Calculated properties

formula	space group	case	method	remark	ΔE_sub [eV]
nickel aluminum oxide (NiAl2O4)	I4_1/amd	Cr-for-Al substitution (Cr_{Al}), 1 in 8	r²SCAN	doubtful: it includes the strain energy of another functional's geometry	2.1
Al3 Mo2 V2	R-3m	Ta-for-Mo substitution (Ta_{Mo}), 1 in 8	r²SCAN	-	0.5
Ca2 Pd1 Pt3 Si4	C222	Ge-for-Si substitution (Ge_{Si}) (site 2 of 3), 1 in 12	r2SCAN+SOC	doubtful: it includes the strain energy of another functional's geometry	0.5
VPt3S8	P-3m1	Rh substituting for Pt (site 1 of 2), 1 in 9	SevenNet-0 (machine-learned potential)	doubtful: it includes the strain energy of another functional's geometry	0.1
Cu2 Ge1 O4	C2/c	Ag-for-Cu substitution (Ag_{Cu}), 1 in 8	r2SCAN+rVV10	doubtful: it includes the strain energy of another functional's geometry	1.7
Ga1 Mn2 Ta1	P4/mmm	Ti-for-Ta substitution (Ti_{Ta}), 1 in 8	r²SCAN	doubtful	-0.7
Ge1 Si6 Sn1	Pmm2	In-for-Ge substitution (In_{Ge}), 1 in 4	r²SCAN	doubtful	1.0
Zr2TiGa2	C2/m	Sc substituting for Ti, 1 in 7	N12	doubtful: it includes the strain energy of another functional's geometry	0.2
F6 Mg1 Pb1	R-3	Bi-for-Pb substitution (Bi_{Pb}), 1 in 4	r²SCAN	-	0.0
NaCl-type tin(II) telluride	-	Ti-for-Sn substitution (Ti_{Sn}), 1 in 16	HSE06	doubtful: it includes the strain energy of another functional's geometry	-0.3
Ga1 In1 P1 Sb1	I2_12_12_1	S-for-P substitution (S_{P}), 1 in 8	SevenNet-l3i5+D3(BJ) (machine-learned potential)	-	-0.3
Hf1 Nb2 S8 Zr1	C2/m	Br-for-S substitution (Br_{S}) (site 1 of 4), 1 in 16	SevenNet-0 (machine-learned potential)	doubtful: it includes the strain energy of another functional's geometry	-0.5
As2 Cl2 Hg3	P-1	S-for-Cl substitution (S_{Cl}), 1 in 10	SevenNet-l3i5+D3(BJ) (machine-learned potential)	-	1.0
Ag3 Al4 Sr2 Zn1	C222	Mg-for-Ag substitution (Mg_{Ag}) (4-fold site), 1 in 9	r2SCAN+SOC	-	0.4
C4 Mo2 Ta1 W1	P3m1	N-for-C substitution (N_{C}) (next to 3 Ta and 3 W), 1 in 16	r2SCAN+rVV10	-	-2.0
Ba2 Ir3 O9	I23	N-for-O substitution (N_{O}) (site 1 of 2), 1 in 18	BLYP	doubtful: it includes the strain energy of another functional's geometry	2.8
Ti2ZnN MAX phase	-	Ir-for-Zn substitution (Ir_{Zn}), 1 in 8	HSE06	-	-0.5
As4 Cu3 Mn1 Sr2	P-4m2	Si-for-As substitution (Si_{As}) (site 2 of 3), 1 in 16	r²SCAN	not the ground state	0.6
Ag2CdGeS4	Pmn21	Mo substituting for Ag, 1 in 8	r2SCAN+D3(BJ)	doubtful: it includes the strain energy of another functional's geometry	2.2
B20 PdAl	-	Cu-for-Pd substitution (Cu_{Pd}), 1 in 16	r2SCAN+rVV10	doubtful	1.2
NiAs-type magnesium telluride	P6_3/mmc	Ta-for-Mg substitution (Ta_{Mg}), 1 in 36	LDA	doubtful: it includes the strain energy of another functional's geometry	3.6
CrB-type tantalum monoboride	-	Ag-for-Ta substitution (Ag_{Ta}), 1 in 14	WC	doubtful: it includes the strain energy of another functional's geometry	4.3
Cs1 H2 Rb1	P4/mmm	Ba-for-Cs substitution (Ba_{Cs}), 1 in 8	PBEsol	-	0.6
Ag4SnBi	F-43m	Sb substituting for Bi, 1 in 4	r2SCAN+SOC	doubtful: it includes the strain energy of another functional's geometry	0.1
Co1 Cu2 Ru1	P4/mmm	Mn-for-Co substitution (Mn_{Co}), 1 in 9	PBEsol	-	-0.3
Pt2Te3	C2/m	Ge substituting for Pt (next to 3 Pt and 3 Te), 1 in 12	PBEsol	-	1.0
Ag2 Al5 Cu5	P3m1	Au-for-Ag substitution (Au_{Ag}) (next to 9 Ag and 3 Cu), 1 in 8	r²SCAN	-	-0.3
Cd1 Hg6 Mg1 S8	P-42m	Te-for-S substitution (Te_{S}) (next to 1 Cd and 3 Hg), 1 in 16	SG4	doubtful: it includes the strain energy of another functional's geometry	0.4
GeSiC	P1	As substituting for Ge (site 3 of 4), 1 in 8	PET-OMat-S (machine-learned potential)	-	0.6
C1 Mg1 Ni1 Rh2	P4/mmm	Ag-for-Rh substitution (Ag_{Rh}), 1 in 12	PBEsol	-	1.8
yttrium hexaboride (YB6)	Pm-3m	Ba-for-Y substitution (Ba_{Y}), 1 in 4	HSE06	-	-0.1
Mg4 N8 Nb3 Zr1	R-3m	Pb-for-Nb substitution (Pb_{Nb}), 1 in 6	rev-vdW-DF2	doubtful: it includes the strain energy of another functional's geometry	6.5